DFT results

r2SCAN+rVV10 run on shorted capacitor of monoclinic (P21/c) Hf0.5Zr0.5O2 (001) between RuAl(110) electrodes, 8 cation planes thick, ordered alloy, clamped to the polar phase's lattice, twofold axis a along the polar phase's long axis, CsCl-type RuAl strained to fit the film, abrupt single-domain model, at the narrower of its two interfaces (remark: not checked against measurements) finished: density of atomic contacts across the interface between film-side Zr and electrode-side Ru = 6.3 per nm², shortest Zr(film)–Ru(electrode) distance = 3.03 angstrom, average Zr–Ru contact length (Zr in the film, Ru in the electrode) = 3.22 angstrom, density of atomic contacts across the interface between film-side Zr and electrode-side Al = 5.0 per nm², shortest Zr(film)–Al(electrode) distance = 3.22 angstrom, average Zr–Al contact length (Zr in the film, Al in the electrode) = 3.34 angstrom